{"compound": "sodium thallium manganese fluoride Na2TlMnF8", "space_group": "C2/m", "method": "r²SCAN+U", "theoretical least direct gap [eV]": 2.10, "theoretical band gap with spin-orbit coupling [eV]": 2.10}
{"compound": "La11Zn4In9 intermetallic", "space_group": "Cmmm", "method": "DFT-r2SCAN", "field gradient Vzz (Zn) [×10²¹ V/m²]": -1.41, "field gradient's asymmetry (Zn)": 0.72, "quadrupole coupling size (Zn) [MHz]": 4.16, "highest NQR line (Zn) [MHz]": 1.15}
{"compound": "Ti3Fe8Sn intermetallic", "space_group": "R3m", "method": "DFT-HSE06", "theoretical band gap [eV]": 0.00}
{"compound": "bonattite (CuSO4·3H2O)", "method": "DFT-HSE06", "theoretical least direct gap [eV]": 4.41}
{"compound": "Ba4Pd3Ag", "space_group": "Pmm2", "method": "DFT-r2SCAN", "volume [Å³ per atom]": 32.0}
{"compound": "Zr7Co2Pd2 intermetallic", "space_group": "Imm2", "method": "DFT-r2SCAN", "states at the Fermi level [per eV per atom]": 0.90}
{"compound": "KRbGeSe2S", "space_group": "C2/m", "method": "r²SCAN+rVV10", "field gradient Vzz (S) [×10²¹ V/m²]": 16.4, "field gradient's asymmetry (S)": 0.13, "quadrupole coupling size (S) [MHz]": 27.5, "highest NQR line (S) [MHz]": 13.8}
{"compound": "ordered SnSe0.5S0.5", "space_group": "Pmn2_1", "method": "r²SCAN+rVV10 shifted to the HSE06 gap", "theoretical onset above band gap [eV]": 0.45, "onset of direct absorption at 10 per μm [eV]": 1.96, "direct absorption at 589 nm [per μm]": 20, "efficiency of an ideal solar cell 0.5 μm thick by direct absorption [%]": 20.4}
{"compound": "Zr6AsS2", "space_group": "Pnnm", "method": "DFT-r2SCAN", "volume [Å³ per atom]": 19.2}
{"compound": "klockmannite CuSe", "method": "DFT-r2SCAN", "width of hyperbolic range [eV]": 0.24, "mean interband ε2 from 800 to 2500 nm": 5.9}
{"compound": "CuAg2Br2Cl", "space_group": "Cmc2_1", "method": "r²SCAN+rVV10", "field gradient Vzz (Br) [×10²¹ V/m²]": -13.3, "field gradient's asymmetry (Br)": 0.44, "quadrupole coupling size (Br) [MHz]": 99.2, "highest NQR line (Br) [MHz]": 51.2, "field gradient Vzz (Cl) [×10²¹ V/m²]": 4.75, "field gradient's asymmetry (Cl)": 0.44}
{"compound": "AuZn5", "space_group": "Cm", "method": "DFT-r2SCAN", "formation energy [eV per atom]": -0.09}
{"compound": "manganese chromium vanadium oxide MnCrVO4", "space_group": "Imma", "method": "r²SCAN+U", "magnetisation [T]": 0.15}
{"compound": "Eu2C3O9", "space_group": "C2", "method": "DFT-r2SCAN", "magnetic moment [μB per atom]": 0.86}
{"compound": "NiV2Se4", "space_group": "P-3m1", "method": "r²SCAN+rVV10", "electrons per atom (filled shells, Ni 3d)": 8.6, "band centre from the valence band top (filled shells, Ni 3d) [eV]": -2.69, "electrons per atom (filled shells, V 3d)": 3.7, "band centre from the valence band top (filled shells, V 3d) [eV]": -2.01, "electrons per atom (filled shells, Se 4p)": 4.6, "band centre from the valence band top (filled shells, Se 4p) [eV]": -3.51}
{"compound": "scandium rhodium palladium boride Sc2Rh4Pd2B", "space_group": "I4/mmm", "method": "DFT-r2SCAN", "reflectance (450 nm) [%]": 57, "reflectance (550 nm) [%]": 57, "reflectance (633 nm) [%]": 54, "reflectance (650 nm) [%]": 53}